Relaxed structures from a DFT study of Ge on Al's site at the Al core of the 90° Shockley partial in AlSb (F-43m)

They can include metastable forms and reference structures, such as a clean host or a free molecule. Learned potentials proposed many of the starting structures, and made any amorphous part.

The defect in the dipole's cell (Al287GeSb288, charge +1), relaxed in r2SCAN:
576
Lattice="21.3824 -21.4636 0.0156 23.9224 21.4636 -0.0279 0 0 17.4789" pbc="T T T"
Sb 22.244 -18.335 0.013
Al 24.742 -17.431 0.016
Sb 24.634 -14.756 0.01
Sb 17.07 -14.742 0.011
Al 19.6 -13.848 0.014
Al 27.123 -13.821 0.005
Sb 11.958 -11.176 0.022
Sb 19.564 -11.167 0.01
Sb 27.091 -11.158 0.003
Al 22.093 -10.279 0.008
Sb 22.128 -7.599 0.009
Sb 29.622 -7.622 0.001
Al 32.133 -6.76 0.023
Al 9.39 -6.69 0.012
Al 17.102 -6.693 0.001
Al 24.653 -6.702 0.006
Sb 32.192 -4.082 0.023
Sb 9.264 -3.989 0.005
Sb 24.782 -4.022 0.004
Al 4.171 -3.113 0.012
Al 19.807 -3.12 0.002
Al 27.31 -3.117 -0.004
Sb 20.176 -0.46 -0.002
Al 1.224 0.457 0.025
Sb 23.035 3.129 0
Sb 38.586 3.089 0.014
Sb 15.645 3.273 -0.003
Al 25.571 4.042 -0.001
Al 41.11 4.041 -0.009
Al 18.14 4.087 0.005
Sb 18.207 6.74 0.01
Sb 25.693 6.718 0.002
Sb 33.327 6.651 0.036
Al 20.709 7.618 0.002
Al 28.229 7.605 0.007
Al 35.871 7.575 0.002
Sb 13.215 10.247 -0.012
Sb 20.729 10.284 0.007
Sb 28.271 10.29 0.001
Al 15.719 11.115 0.03
Al 23.232 11.189 -0.003
Al 30.804 11.182 0.014
Sb 23.19 13.864 -0.007
Sb 30.777 13.877 -0.005
Al 18.183 14.669 -0.008
Al 25.699 14.762 -0.01
Sb 25.583 17.438 -0.021
Al 20.545 18.313 -0.018
Sb 3.778 -0.45 0.094
Al 8.644 0.418 0.069
Al 33.304 3.946 0.09
Sb 15.692 13.774 0.076
Al 34.713 -3.284 0.216
Al 15.123 0.687 0.321
Sb 35.246 -0.672 0.737
Al 12.775 0.667 1.43
Sb 37.891 -0.667 1.934
Sb 13.316 -3.887 2.031
Al 13.248 -6.619 2.101
Al 15.998 -3.036 2.144
Sb 31.344 -0.505 2.13
Al 26.478 0.466 2.108
Sb 11.943 3.167 2.061
Al 7.066 4.074 2.144
Al 9.476 7.628 2.124
Sb 18.485 -18.319 2.194
Al 20.999 -17.417 2.199
Sb 20.872 -14.744 2.195
Sb 28.367 -14.729 2.171
Al 15.755 -13.887 2.198
Al 23.386 -13.854 2.193
Sb 15.751 -11.182 2.19
Sb 23.344 -11.179 2.19
Sb 30.829 -11.185 2.169
Al 33.348 -10.365 2.184
Al 18.293 -10.279 2.197
Al 25.854 -10.279 2.191
Al 10.693 -10.243 2.211
Sb 33.337 -7.717 2.189
Sb 18.334 -7.588 2.203
Sb 25.881 -7.607 2.189
Sb 10.701 -7.525 2.205
Al 20.88 -6.701 2.195
Al 28.395 -6.727 2.183
Sb 5.503 -3.994 2.197
Sb 21.013 -4.021 2.202
Sb 28.493 -4.049 2.182
Al 38.258 -3.31 2.191
Al 31.003 -3.182 2.203
Al 23.56 -3.112 2.186
Sb 23.917 -0.445 2.168
Al 19.068 0.455 2.22
Al 42.79 0.478 2.153
Sb 4.604 3.12 2.183
Sb 19.307 3.126 2.192
Sb 26.84 3.13 2.172
Al 37.182 3.895 2.196
Al 21.816 4.033 2.19
Al 29.418 4 2.181
Al 14.39 4.153 2.154
Sb 37.134 6.616 2.18
Sb 21.932 6.706 2.188
Sb 29.506 6.69 2.185
Sb 14.454 6.792 2.189
Al 16.968 7.607 2.196
Al 24.445 7.617 2.187
Al 32.061 7.563 2.23
Sb 16.976 10.262 2.211
Sb 24.486 10.296 2.185
Sb 32.089 10.273 2.2
Al 19.472 11.159 2.192
Al 27.007 11.196 2.185
Sb 19.43 13.827 2.191
Sb 26.981 13.879 2.178
Al 21.921 14.741 2.179
Al 29.505 14.787 2.186
Sb 21.801 17.414 2.167
Al 24.288 18.332 2.163
Sb 23.927 21.003 2.171
Al 35.83 -6.864 2.302
Al 8.022 -3.019 2.268
Sb 16.569 -0.428 2.26
Al 5.094 0.467 2.253
Sb 34.536 3.036 2.325
Sb 35.794 -4.212 2.429
Sb 7.703 -0.357 2.425
Al 33.79 0.454 2.661
Sb 12.781 -0.4 3.949
Al 38.902 0.456 4.236
Sb 14.503 -7.505 4.335
Al 12.136 -2.979 4.28
Sb 27.593 -0.457 4.332
Sb 41.488 -0.46 4.276
Al 30.098 0.46 4.258
Sb 15.559 3.116 4.317
Al 41.105 4.033 4.344
Al 10.74 4.117 4.276
Sb 10.725 6.772 4.295
Sb 25.567 17.424 4.346
Al 20.546 18.335 4.345
Sb 22.253 -18.331 4.382
Al 24.753 -17.429 4.386
Sb 17.067 -14.752 4.377
Sb 24.629 -14.76 4.378
Al 19.598 -13.857 4.378
Al 27.129 -13.868 4.372
Sb 11.96 -11.183 4.389
Sb 19.566 -11.177 4.376
Sb 27.077 -11.202 4.372
Al 22.094 -10.286 4.375
Al 29.582 -10.332 4.36
Al 14.484 -10.224 4.36
Sb 29.574 -7.679 4.368
Sb 22.131 -7.609 4.373
Al 32.094 -6.9 4.375
Al 17.071 -6.653 4.38
Al 24.652 -6.705 4.371
Al 9.446 -6.546 4.396
Sb 32.088 -4.263 4.365
Sb 39.484 -4.104 4.405
Sb 17.159 -3.964 4.391
Sb 24.777 -4.029 4.367
Sb 9.477 -3.812 4.402
Al 4.15 -3.126 4.377
Al 19.761 -3.1 4.378
Al 27.3 -3.13 4.363
Sb 3.776 -0.458 4.375
Al 15.287 0.432 4.42
Al 1.248 0.466 4.354
Al 22.721 0.459 4.391
Sb 23.049 3.126 4.371
Sb 30.667 3.094 4.393
Sb 38.562 3.116 4.361
Sb 8.243 3.26 4.362
Al 18.063 4.011 4.368
Al 25.586 4.036 4.36
Sb 33.323 6.641 4.442
Sb 18.173 6.684 4.378
Sb 25.707 6.718 4.365
Al 13.217 7.643 4.37
Al 20.679 7.584 4.371
Al 28.242 7.616 4.366
Al 35.872 7.565 4.373
Sb 13.209 10.289 4.375
Sb 20.714 10.256 4.371
Sb 28.292 10.307 4.365
Al 15.729 11.106 4.404
Al 23.217 11.172 4.369
Al 30.827 11.222 4.376
Sb 15.712 13.754 4.447
Sb 23.179 13.848 4.363
Sb 30.836 13.93 4.364
Al 18.185 14.69 4.386
Al 25.686 14.75 4.36
Sb 20.163 -0.443 4.457
Al 33.29 3.934 4.51
Al 34.509 -3.31 4.607
Al 8.827 0.676 4.707
Sb 34.007 -0.687 5.145
Al 11.186 0.663 5.789
Sb 31.35 -0.675 6.311
Sb 11.919 3.17 6.441
Sb 30.833 -11.187 6.544
Sb 15.768 -11.143 6.543
Al 13.253 -6.596 6.546
Sb 13.314 -3.888 6.535
Al 30.955 -3.307 6.538
Sb 37.899 -0.513 6.472
Al 26.462 0.481 6.54
Al 42.773 0.464 6.465
Al 14.412 4.042 6.515
Al 21.8 4.016 6.55
Sb 14.441 6.708 6.534
Al 9.484 7.618 6.498
Al 24.44 7.601 6.55
Al 27 11.176 6.55
Sb 26.965 13.856 6.543
Al 21.922 14.747 6.546
Al 29.486 14.759 6.543
Sb 21.805 17.425 6.531
Al 24.295 18.341 6.531
Sb 23.952 21.017 6.508
Sb 18.461 -18.33 6.56
Al 20.982 -17.429 6.566
Sb 20.86 -14.753 6.567
Sb 28.364 -14.717 6.574
Al 23.377 -13.865 6.566
Al 15.797 -13.835 6.559
Sb 23.332 -11.189 6.564
Al 18.309 -10.265 6.557
Al 25.843 -10.295 6.555
Al 33.341 -10.334 6.577
Al 10.694 -10.239 6.572
Sb 33.333 -7.684 6.586
Sb 18.345 -7.583 6.551
Sb 25.861 -7.626 6.559
Sb 10.706 -7.525 6.571
Al 35.839 -6.854 6.641
Al 28.375 -6.766 6.557
Al 20.888 -6.701 6.556
Sb 28.441 -4.101 6.557
Sb 5.463 -4.029 6.554
Sb 21.019 -4.026 6.551
Al 38.221 -3.195 6.567
Al 7.969 -3.057 6.565
Al 23.566 -3.118 6.553
Al 15.927 -3.028 6.603
Sb 23.94 -0.455 6.565
Al 4.886 0.455 6.603
Al 18.843 0.456 6.623
Sb 4.599 3.13 6.559
Sb 19.277 3.112 6.557
Sb 26.822 3.143 6.555
Al 29.383 4.032 6.552
Al 37.278 4.019 6.581
Al 7.068 4.088 6.574
Sb 21.923 6.694 6.554
Sb 29.494 6.713 6.559
Sb 37.192 6.705 6.556
Al 16.946 7.579 6.564
Al 32.043 7.595 6.597
Sb 16.968 10.24 6.586
Sb 24.479 10.28 6.551
Sb 32.084 10.294 6.567
Al 19.47 11.134 6.557
Sb 19.441 13.799 6.555
Sb 35.807 -4.201 6.719
Sb 7.374 -0.44 6.653
Sb 34.741 3.086 6.7
Sb 16.231 -0.361 6.774
Al 35.47 0.499 7.024
Sb 11.147 -0.432 8.295
Al 11.788 -3.027 8.623
Al 39.15 0.447 8.604
Al 30.358 0.454 8.614
Al 10.751 4.104 8.637
Al 27.124 -13.82 8.746
Sb 19.561 -11.163 8.75
Sb 27.092 -11.157 8.744
Al 14.496 -10.259 8.735
Al 22.09 -10.277 8.748
Al 29.606 -10.293 8.731
Sb 14.538 -7.564 8.706
Sb 22.123 -7.597 8.749
Sb 29.622 -7.624 8.742
Al 17.094 -6.687 8.741
Al 24.649 -6.702 8.746
Sb 39.478 -4.131 8.724
Sb 17.224 -4.012 8.735
Sb 24.776 -4.022 8.745
Al 19.792 -3.122 8.742
Al 27.306 -3.117 8.736
Sb 20.172 -0.464 8.738
Sb 27.766 -0.456 8.662
Sb 41.655 -0.468 8.685
Al 22.699 0.462 8.724
Sb 8.307 3.122 8.724
Sb 23.032 3.126 8.739
Sb 30.698 3.113 8.71
Sb 15.644 3.265 8.734
Al 25.568 4.039 8.738
Al 41.11 4.045 8.731
Al 18.136 4.085 8.744
Sb 18.207 6.738 8.749
Sb 25.689 6.714 8.741
Sb 10.717 6.755 8.681
Al 13.223 7.599 8.718
Al 20.707 7.617 8.741
Al 28.225 7.6 8.746
Al 35.87 7.579 8.741
Sb 13.216 10.25 8.727
Sb 20.728 10.283 8.746
Sb 28.264 10.282 8.741
Al 23.23 11.187 8.736
Sb 23.188 13.863 8.732
Sb 30.768 13.861 8.735
Al 18.184 14.67 8.731
Al 25.696 14.761 8.729
Sb 25.579 17.437 8.719
Al 20.548 18.314 8.721
Sb 22.244 -18.335 8.752
Al 24.743 -17.431 8.755
Sb 24.634 -14.755 8.75
Sb 17.068 -14.737 8.751
Al 19.599 -13.845 8.753
Sb 11.958 -11.173 8.761
Al 32.133 -6.76 8.764
Al 9.364 -6.669 8.754
Sb 32.193 -4.082 8.763
Sb 9.274 -3.991 8.754
Al 4.167 -3.117 8.75
Sb 3.775 -0.452 8.83
Al 8.659 0.437 8.799
Al 1.224 0.457 8.763
Sb 38.587 3.09 8.753
Al 33.303 3.947 8.83
Sb 33.327 6.652 8.775
Al 15.72 11.117 8.769
Al 30.796 11.175 8.754
Sb 15.693 13.776 8.815
Al 34.713 -3.284 8.956
Al 15.107 0.679 9.055
Sb 35.247 -0.672 9.476
Al 12.739 0.67 10.122
Sb 37.892 -0.667 10.673
Sb 13.323 -3.893 10.761
Al 26.475 0.465 10.847
Sb 11.945 3.169 10.799
Sb 18.485 -18.318 10.933
Al 20.999 -17.416 10.937
Sb 20.871 -14.743 10.933
Sb 28.367 -14.728 10.913
Al 15.753 -13.882 10.938
Al 23.386 -13.853 10.932
Sb 15.747 -11.176 10.93
Sb 23.343 -11.178 10.929
Sb 30.831 -11.19 10.912
Al 33.349 -10.366 10.924
Al 18.29 -10.275 10.938
Al 25.853 -10.28 10.931
Al 10.692 -10.235 10.948
Sb 33.337 -7.718 10.929
Sb 18.329 -7.584 10.943
Sb 25.88 -7.607 10.928
Sb 10.706 -7.52 10.933
Al 20.875 -6.7 10.936
Al 28.394 -6.728 10.923
Al 13.257 -6.597 10.853
Sb 5.486 -3.997 10.942
Sb 21.003 -4.019 10.944
Sb 28.492 -4.05 10.92
Al 38.259 -3.31 10.931
Al 31.003 -3.182 10.942
Al 15.968 -3.06 10.898
Al 23.552 -3.112 10.927
Sb 31.344 -0.506 10.869
Sb 23.914 -0.446 10.908
Al 42.79 0.479 10.892
Sb 4.604 3.118 10.922
Sb 19.302 3.12 10.93
Sb 26.839 3.129 10.911
Al 37.182 3.896 10.935
Al 21.812 4.029 10.929
Al 29.417 3.999 10.92
Al 7.065 4.076 10.88
Al 14.39 4.152 10.889
Sb 37.134 6.617 10.918
Sb 21.929 6.703 10.928
Sb 29.506 6.689 10.924
Sb 14.455 6.792 10.926
Al 9.48 7.621 10.867
Al 16.968 7.607 10.934
Al 24.442 7.615 10.927
Sb 16.976 10.262 10.95
Sb 24.483 10.293 10.924
Sb 32.09 10.272 10.938
Al 19.472 11.159 10.931
Al 27.003 11.193 10.924
Sb 19.43 13.827 10.931
Sb 26.976 13.875 10.918
Al 21.921 14.741 10.919
Al 29.499 14.785 10.92
Sb 21.801 17.414 10.908
Al 24.289 18.332 10.903
Sb 23.927 21.003 10.91
Al 35.831 -6.864 11.042
Al 8.006 -3.038 10.966
Sb 16.559 -0.445 10.991
Al 19.054 0.449 10.957
Al 5.094 0.464 10.987
Al 32.06 7.563 10.969
Sb 7.694 -0.369 11.141
Sb 34.536 3.036 11.064
Sb 35.794 -4.212 11.168
Al 33.79 0.454 11.4
Sb 12.794 -0.404 12.652
Al 12.132 -2.981 12.982
Sb 41.488 -0.461 13.015
Al 30.097 0.46 12.998
Al 38.902 0.456 12.975
Al 10.742 4.099 13.015
Sb 10.728 6.757 13.041
Sb 22.253 -18.332 13.121
Al 24.753 -17.429 13.123
Sb 17.067 -14.752 13.115
Sb 24.629 -14.76 13.117
Al 19.598 -13.857 13.117
Al 27.129 -13.869 13.113
Sb 11.96 -11.185 13.124
Sb 19.566 -11.177 13.114
Sb 27.077 -11.203 13.112
Al 22.093 -10.287 13.114
Al 29.582 -10.334 13.099
Al 14.484 -10.226 13.108
Sb 29.574 -7.68 13.107
Sb 22.13 -7.609 13.112
Sb 14.503 -7.507 13.08
Al 32.094 -6.9 13.114
Al 17.071 -6.655 13.127
Al 24.651 -6.705 13.11
Al 9.445 -6.548 13.117
Sb 32.089 -4.264 13.103
Sb 39.483 -4.105 13.145
Sb 17.152 -3.965 13.14
Sb 24.777 -4.029 13.105
Sb 9.474 -3.812 13.114
Al 4.146 -3.127 13.116
Al 19.756 -3.1 13.128
Al 27.299 -3.13 13.102
Sb 3.775 -0.459 13.113
Sb 27.593 -0.457 13.071
Al 15.291 0.434 13.147
Al 1.248 0.465 13.094
Al 22.718 0.458 13.13
Sb 15.558 3.116 13.053
Sb 23.048 3.126 13.109
Sb 30.666 3.093 13.132
Sb 38.562 3.115 13.1
Sb 8.242 3.253 13.098
Al 18.062 4.011 13.106
Al 25.585 4.035 13.099
Al 41.105 4.032 13.083
Sb 18.173 6.683 13.117
Sb 25.706 6.717 13.104
Al 13.218 7.637 13.107
Al 20.679 7.584 13.111
Al 28.241 7.615 13.104
Al 35.872 7.564 13.112
Sb 13.208 10.285 13.115
Sb 20.714 10.255 13.111
Sb 28.291 10.307 13.103
Al 15.728 11.103 13.143
Al 23.216 11.171 13.109
Al 30.827 11.222 13.112
Sb 23.178 13.847 13.104
Sb 30.835 13.93 13.098
Al 18.184 14.689 13.126
Al 25.685 14.749 13.099
Sb 25.564 17.423 13.091
Al 20.546 18.335 13.085
Sb 20.158 -0.443 13.194
Al 33.29 3.933 13.25
Sb 33.323 6.641 13.181
Sb 15.712 13.752 13.187
Al 34.509 -3.31 13.346
Al 8.806 0.661 13.419
Sb 34.007 -0.688 13.884
Al 11.179 0.639 14.461
Sb 31.351 -0.675 15.05
Sb 37.898 -0.513 15.212
Al 42.772 0.463 15.204
Sb 11.915 3.136 15.193
Al 9.484 7.614 15.236
Sb 23.951 21.017 15.249
Sb 18.461 -18.331 15.299
Al 20.982 -17.43 15.305
Sb 20.86 -14.755 15.305
Sb 28.365 -14.725 15.314
Al 23.377 -13.866 15.304
Al 15.798 -13.841 15.3
Sb 15.771 -11.15 15.283
Sb 23.333 -11.19 15.302
Sb 30.832 -11.191 15.283
Al 10.694 -10.251 15.309
Al 18.311 -10.269 15.298
Al 25.843 -10.295 15.294
Al 33.34 -10.337 15.315
Sb 33.332 -7.686 15.325
Sb 18.35 -7.588 15.291
Sb 25.861 -7.626 15.297
Sb 10.7 -7.534 15.296
Al 28.375 -6.765 15.295
Al 20.893 -6.703 15.296
Al 13.244 -6.624 15.296
Sb 28.442 -4.1 15.295
Sb 5.47 -4.029 15.298
Sb 21.026 -4.028 15.29
Sb 13.297 -3.892 15.268
Al 30.955 -3.307 15.277
Al 38.219 -3.196 15.306
Al 23.571 -3.117 15.293
Al 7.976 -3.044 15.259
Sb 23.94 -0.455 15.303
Al 4.879 0.456 15.342
Al 26.462 0.482 15.279
Sb 4.598 3.13 15.298
Sb 19.278 3.116 15.296
Sb 26.822 3.144 15.294
Al 14.41 4.03 15.253
Al 21.803 4.018 15.289
Al 29.383 4.032 15.292
Al 37.278 4.017 15.321
Al 7.07 4.079 15.312
Sb 14.436 6.698 15.274
Sb 21.925 6.696 15.294
Sb 29.494 6.714 15.298
Sb 37.192 6.703 15.295
Al 16.943 7.574 15.303
Al 24.442 7.603 15.289
Al 32.043 7.594 15.337
Sb 16.966 10.236 15.325
Sb 24.481 10.282 15.291
Sb 32.082 10.293 15.305
Al 19.467 11.132 15.297
Al 27.002 11.178 15.288
Sb 19.44 13.798 15.295
Sb 26.969 13.859 15.282
Al 21.921 14.746 15.286
Al 29.491 14.759 15.276
Sb 21.803 17.425 15.273
Al 24.293 18.341 15.273
Al 35.838 -6.856 15.38
Al 15.942 -3.008 15.36
Sb 7.373 -0.437 15.389
Al 18.848 0.461 15.362
Sb 34.74 3.086 15.44
Sb 35.806 -4.203 15.458
Sb 16.23 -0.346 15.512
Al 35.47 0.499 15.763
Sb 11.188 -0.403 17.028
Al 39.149 0.446 17.344
Sb 14.545 -7.573 17.445
Ge 11.784 -3.024 17.363
Sb 27.767 -0.456 17.4
Sb 41.654 -0.468 17.425
Al 30.359 0.455 17.353
Sb 30.699 3.113 17.45
Al 10.749 4.099 17.378
Sb 10.716 6.751 17.42
Al 14.499 -10.271 17.475
Al 29.604 -10.291 17.467
Sb 39.475 -4.133 17.463
Sb 17.236 -4.015 17.474
Al 22.703 0.464 17.464
Sb 8.31 3.11 17.466
Al 13.223 7.596 17.457
